Relaxed structures from a DFT study of O on As's site next to O on As's site in GaAs (F-43m)

They can include metastable forms, forms that only their symmetry keeps from distorting, and reference structures, such as a clean host or a free molecule. Many lattices were held, and may come from another functional. Learned potentials proposed many of the starting structures, and made any amorphous part.

A supercell with the defect (30 As, 32 Ga and 2 O atoms, charge +2), relaxed in r2SCAN:
64
Lattice="0 0 -11.3358 11.3362 0 0 0 -11.3362 0" pbc="T T T"
Ga 8.495 -8.496 -11.302
Ga 0.011 -5.671 -11.333
Ga 5.671 -0.011 -11.333
Ga 11.044 -11.046 -11.08
Ga 5.939 -5.94 -11.089
As 1.495 -4.176 -10.114
As 4.175 -1.495 -10.114
As 1.44 -9.873 -9.905
As 7.074 -9.933 -9.911
As 4.227 -7.139 -9.911
As 9.931 -7.074 -9.911
As 7.138 -4.226 -9.912
As 9.872 -1.442 -9.905
Ga 2.844 -5.609 -8.568
Ga 0.063 -2.829 -8.567
Ga 5.609 -2.843 -8.568
Ga 2.828 -0.063 -8.568
Ga 8.467 -11.328 -8.456
Ga 5.676 -8.539 -8.458
Ga 11.328 -8.465 -8.458
Ga 8.537 -5.675 -8.459
As 4.221 -9.954 -7.082
As 9.907 -9.906 -7.074
As 1.448 -7.05 -7.084
As 7.095 -7.096 -7.075
As 4.27 -4.269 -7.114
As 9.953 -4.222 -7.082
As 1.402 -1.403 -7.113
As 7.051 -1.449 -7.083
Ga 11.318 -11.318 -5.669
Ga 0.017 -5.652 -5.656
Ga 5.685 -5.686 -5.668
Ga 2.837 -2.837 -5.746
Ga 5.652 -0.018 -5.656
Ga 2.838 -8.501 -5.604
Ga 8.499 -8.498 -5.643
Ga 8.501 -2.839 -5.603
As 7.064 -9.93 -4.251
As 9.93 -7.063 -4.25
As 1.463 -4.202 -4.267
As 4.201 -1.463 -4.267
As 1.412 -9.985 -4.184
As 4.257 -7.012 -4.18
As 7.012 -4.258 -4.179
As 9.986 -1.412 -4.183
Ga 5.593 -8.567 -2.842
Ga 0.062 -8.435 -2.847
Ga 8.568 -5.592 -2.841
Ga 2.956 -5.408 -2.762
Ga 5.407 -2.957 -2.762
Ga 0.26 -2.705 -2.762
Ga 2.706 -0.259 -2.762
Ga 8.434 -0.063 -2.848
O 3.922 -3.923 -1.783
O 1.747 -1.746 -1.777
As 9.879 -9.88 -1.482
As 7.112 -7.111 -1.483
As 4.169 -10.044 -1.426
As 1.501 -6.978 -1.433
As 10.044 -4.169 -1.426
As 6.977 -1.502 -1.433
Ga 2.835 -2.835 -0.528
Ga 2.831 -8.51 -0.075
Ga 8.509 -2.831 -0.076

A supercell with the defect (30 As, 32 Ga and 2 O atoms, charge +2), relaxed in HSE06:
64
Lattice="0 0 -11.3358 11.3362 0 0 0 -11.3362 0" pbc="T T T"
Ga 8.498 -8.498 -11.302
Ga 0.008 -5.668 -11.333
Ga 5.668 -0.008 -11.333
Ga 11.035 -11.035 -11.066
Ga 5.958 -5.959 -11.075
As 1.498 -4.173 -10.119
As 4.172 -1.498 -10.118
As 1.443 -9.867 -9.902
As 7.073 -9.932 -9.911
As 4.227 -7.144 -9.909
As 9.931 -7.074 -9.91
As 7.143 -4.228 -9.91
As 9.867 -1.444 -9.903
Ga 2.843 -5.61 -8.571
Ga 0.064 -2.831 -8.569
Ga 5.609 -2.843 -8.571
Ga 2.831 -0.063 -8.568
Ga 8.463 -11.332 -8.454
Ga 5.674 -8.543 -8.454
Ga 11.332 -8.463 -8.454
Ga 8.543 -5.674 -8.454
As 4.219 -9.956 -7.08
As 9.907 -9.907 -7.075
As 7.095 -7.095 -7.076
As 1.45 -7.048 -7.082
As 4.269 -4.269 -7.117
As 9.956 -4.22 -7.08
As 7.048 -1.451 -7.082
As 1.4 -1.401 -7.116
Ga 11.318 -11.318 -5.668
Ga 0.017 -5.653 -5.655
Ga 5.684 -5.685 -5.669
Ga 2.836 -2.836 -5.75
Ga 5.653 -0.017 -5.655
Ga 2.837 -8.502 -5.604
Ga 8.5 -8.5 -5.644
Ga 8.502 -2.837 -5.604
As 7.064 -9.93 -4.25
As 1.463 -4.201 -4.269
As 4.201 -1.463 -4.269
As 1.411 -9.986 -4.182
As 9.929 -7.065 -4.25
As 4.255 -7.011 -4.18
As 7.011 -4.256 -4.179
As 9.986 -1.412 -4.181
Ga 5.591 -8.568 -2.842
Ga 0.064 -8.433 -2.845
Ga 8.568 -5.591 -2.841
Ga 2.96 -5.403 -2.763
Ga 5.403 -2.96 -2.763
Ga 0.264 -2.703 -2.763
Ga 2.703 -0.264 -2.763
Ga 8.433 -0.064 -2.845
O 3.919 -3.919 -1.788
O 1.752 -1.752 -1.784
As 9.879 -9.879 -1.482
As 7.116 -7.116 -1.484
As 4.165 -10.044 -1.43
As 1.502 -6.971 -1.436
As 10.044 -4.165 -1.43
As 6.97 -1.502 -1.436
Ga 2.835 -2.835 -0.535
Ga 2.831 -8.506 -0.08
Ga 8.506 -2.831 -0.08

A supercell with the defect (30 As, 32 Ga and 2 O atoms, charge +2), relaxed in PBEsol:
64
Lattice="0 0 -11.3358 11.3362 0 0 0 -11.3362 0" pbc="T T T"
Ga 8.496 -8.497 -11.298
Ga 0.009 -5.673 -11.329
Ga 5.672 -0.009 -11.33
Ga 11.038 -11.039 -11.075
Ga 5.949 -5.95 -11.089
As 1.496 -4.175 -10.115
As 4.173 -1.495 -10.115
As 1.444 -9.867 -9.903
As 7.075 -9.932 -9.908
As 4.226 -7.145 -9.911
As 9.931 -7.075 -9.908
As 7.144 -4.226 -9.912
As 9.867 -1.445 -9.902
Ga 2.847 -5.61 -8.572
Ga 0.064 -2.831 -8.568
Ga 5.609 -2.845 -8.572
Ga 2.83 -0.064 -8.568
Ga 8.467 -11.331 -8.455
Ga 5.675 -8.54 -8.456
Ga 11.33 -8.467 -8.456
Ga 8.539 -5.674 -8.457
As 4.218 -9.955 -7.08
As 9.907 -9.907 -7.074
As 7.095 -7.096 -7.077
As 1.452 -7.048 -7.085
As 4.273 -4.273 -7.115
As 9.953 -4.219 -7.08
As 7.049 -1.453 -7.084
As 1.398 -1.399 -7.114
Ga 2.837 -2.837 -5.754
Ga 11.317 -11.317 -5.664
Ga 0.017 -5.655 -5.657
Ga 5.687 -5.688 -5.666
Ga 5.655 -0.017 -5.657
Ga 2.838 -8.501 -5.601
Ga 8.5 -8.499 -5.645
Ga 8.502 -2.838 -5.599
As 7.063 -9.928 -4.253
As 9.927 -7.063 -4.252
As 1.463 -4.201 -4.273
As 4.2 -1.463 -4.273
As 1.413 -9.985 -4.18
As 4.255 -7.011 -4.178
As 7.01 -4.256 -4.177
As 9.986 -1.413 -4.179
Ga 5.588 -8.57 -2.842
Ga 0.063 -8.43 -2.847
Ga 8.571 -5.587 -2.841
Ga 2.96 -5.4 -2.76
Ga 5.4 -2.96 -2.76
Ga 0.269 -2.702 -2.759
Ga 2.702 -0.267 -2.759
Ga 8.43 -0.063 -2.846
O 3.923 -3.923 -1.783
O 1.744 -1.744 -1.772
As 9.875 -9.876 -1.486
As 7.119 -7.118 -1.492
As 4.167 -10.049 -1.427
As 1.501 -6.97 -1.437
As 10.05 -4.167 -1.426
As 6.97 -1.501 -1.437
Ga 2.834 -2.835 -0.532
Ga 2.83 -8.507 -0.082
Ga 8.507 -2.83 -0.082

A supercell with the defect (30 As, 32 Ga and 2 O atoms, charge +2), relaxed in RPBE:
64
Lattice="0 0 -11.3358 11.3362 0 0 0 -11.3362 0" pbc="T T T"
Ga 8.492 -8.491 -11.31
Ga 0.006 -5.674 -11.328
Ga 5.674 -0.005 -11.328
Ga 5.89 -5.891 -11.151
Ga 11.077 -11.078 -11.121
As 1.493 -4.178 -10.102
As 4.177 -1.492 -10.102
As 1.45 -9.881 -9.913
As 7.077 -9.929 -9.911
As 4.217 -7.131 -9.93
As 9.928 -7.076 -9.91
As 7.128 -4.217 -9.931
As 9.881 -1.454 -9.915
Ga 2.842 -5.612 -8.568
Ga 0.064 -2.834 -8.561
Ga 5.612 -2.841 -8.568
Ga 2.831 -0.065 -8.562
Ga -0.001 -8.473 -8.467
Ga 5.666 -8.531 -8.472
Ga 8.527 -5.666 -8.471
Ga 8.475 0 -8.468
As 4.217 -9.951 -7.083
As 9.908 -9.909 -7.083
As 1.455 -7.056 -7.085
As 7.089 -7.092 -7.088
As 4.273 -4.272 -7.113
As 9.949 -4.219 -7.082
As 7.057 -1.455 -7.086
As 1.399 -1.401 -7.105
Ga 11.315 -11.315 -5.665
Ga 8.497 -8.497 -5.659
Ga 0.022 -5.653 -5.658
Ga 5.686 -5.687 -5.667
Ga 2.839 -2.838 -5.744
Ga 5.653 -0.022 -5.659
Ga 2.838 -8.504 -5.599
Ga 8.504 -2.837 -5.599
As 7.064 -9.926 -4.262
As 9.925 -7.064 -4.262
As 1.467 -4.203 -4.254
As 4.203 -1.466 -4.254
As 1.415 -9.987 -4.178
As 4.253 -7.012 -4.179
As 7.012 -4.253 -4.179
As 9.988 -1.415 -4.177
Ga 0.059 -8.43 -2.854
Ga 8.43 -0.059 -2.853
Ga 5.59 -8.571 -2.848
Ga 8.572 -5.589 -2.847
Ga 2.967 -5.42 -2.742
Ga 5.419 -2.966 -2.743
Ga 0.256 -2.699 -2.745
Ga 2.699 -0.254 -2.745
O 3.971 -3.971 -1.706
O 1.716 -1.716 -1.71
As 9.878 -9.878 -1.495
As 7.108 -7.107 -1.503
As 4.172 -10.045 -1.429
As 1.494 -6.977 -1.437
As 10.046 -4.172 -1.429
As 6.976 -1.495 -1.438
Ga 2.838 -2.838 -0.479
Ga 2.828 -8.51 -0.086
Ga 8.509 -2.829 -0.088
